| Crystal | Space group | Case | Functional | Remark | Result |
|---|---|---|---|---|---|
| HgZnSe2 | R3m, rhombohedral | (0001) in-plane biaxial strain of +2%, no out-of-plane cell relaxation | PBEsol | - | lowest zone-center optical phonon frequency (negative if imaginary) 34.16 1/cm |
| In3GaSe2S2 | P3m1, trigonal | external pressure of 3 GPa | PBE+D3(BJ) | - | lowest zone-center optical phonon frequency (negative if imaginary) 30.20 1/cm |
| TaNb2P3 | P2/m, monoclinic | - | PET-OMat-S (machine-learned potential) | - | lowest zone-center optical phonon frequency (negative if imaginary) -126.5 1/cm |
| Cu3IBr2 | P-3m1, trigonal | - | r²SCAN | - | lowest zone-center optical phonon frequency (negative if imaginary) -47.72 1/cm |
| W2SSe3 | P3m1, trigonal | -0.75% equibiaxial strain in (0001) | PBE+D3(BJ) | - | lowest zone-center optical phonon frequency (negative if imaginary) 28.12 1/cm; average ε_∞ 12.78; polarization-averaged long-wavelength refractive index 3.575 |
| TaP | P6_3/mmc, hexagonal | - | PBEsol | - | lowest zone-center optical phonon frequency (negative if imaginary) 148.8 1/cm |
| fluorite-type PtAl2 | - | (001) in-plane biaxial strain of +2%, no out-of-plane cell relaxation | MEAM (force field) | - | lowest zone-center optical phonon frequency (negative if imaginary) 322.9 1/cm |
| SnCdZn2O4 | P1 | - | SevenNet-l3i5 (machine-learned potential) | - | lowest zone-center optical phonon frequency (negative if imaginary) 62.03 1/cm |
| Mg4Bi2BrCl | P2/m, monoclinic | - | PET-OMat-S (machine-learned potential) | doubtful: the cells may differ in a second way, such as a distortion that only some of them made, so their differences needn't come from the stated change | lowest zone-center optical phonon frequency (negative if imaginary) -26.48 1/cm |
| TaVS5 | I4mm, tetragonal | - | PET-MAD-S 1.6 (machine-learned potential) | - | lowest zone-center optical phonon frequency (negative if imaginary) -88.28 1/cm |
| Li3FeN2 | Ibam, orthorhombic | - | MACE-MPA-0 (machine-learned potential) | - | lowest zone-center optical phonon frequency (negative if imaginary) 136.9 1/cm |
| Al2RuFeO6 | C2/m | - | SevenNet-l3i5 (machine-learned potential) | - | lowest zone-center optical phonon frequency (negative if imaginary) -250.8 1/cm |